Computed values

crystal; space group; system; method; remark; result
HfSe₂ (hafnium(IV) selenide); -; nanosheet, double layer, interlayer rotation 180°, Se at the Hf top site; PBE+D3(BJ); -; "lattice constant a 3.634 Å; avg. NN distance rNN 2.691 Å; z_max − z_min of the atomic positions 9.808 Å; centre-to-centre interlayer spacing 6.436 Å"
Ag2CuAuPd2Sn2; Pm; 1 + 1 superlattice; MACE-MPA-0 (machine-learned potential); doubtful: it relaxed to a cell whose proportions differ from the given one's by over 8%; E_f -0.18 eV/atom
HfZrTiSnO₈; C222; superlattice with 2/2 periodicity; SevenNet-l3i5+D3(BJ) (machine-learned potential); -; K0 175 GPa
KNaTaNbO₆; R3; superlattice with 1/1 periodicity; DFT (PBE); doubtful; mh* (harmonic average over directions) 1.708 m0
Sc₂TaNbO₈; Cmmm; superlattice with 1/1 periodicity; DFT (PBE); -; "D_calc 5.595 g/cm³; avg. NN distance rNN 2.009 Å; lattice constant a 6.714 Å; b-axis lattice constant 6.930 Å; cell parameter along the c axis 6.274 Å; average distance between Nb and its 6 nearest neighbours 2.010 Å"
Bi₂SeTe₂; -; nanosheet, bilayer, 0° twist, Te atop Bi; PBE+D3(BJ); -; binding energy per unit area between the two layers 0.378 J/m^2
Bi2Te2S; -; sheet; r²SCAN+rVV10; -; ionization potential (IP) 5.67 eV
BaNiPdAs₂; P2₁/m; superlattice with 1/1 periodicity; DFT (PBE); -; E_f -0.70 eV/atom